a-HfO2 with 6.7 F/nm², reaction [C2H6N]* + MoO2Cl2 → Cl* + [C2H6N]MoO2Cl at a full inhibitor layer of (dimethylamino)trimethylsilane (bound by SiMe3(NMe2) + F* → C2H6N* + SiC3H9F; 2.5 per nm²), less one molecule per cell,, in-plane cell area 1.19 nm² by optB88-vdW//r2SCAN+rVV10 (remark: not checked against measurements; one patch of a glass that a learned potential made; other bonds change too; the slab has a lower form) → reaction energy (from the separated reactants to the adsorbed products) -2.25 eV, reaction energy (from the separated reactants to the separated products) -0.79 eV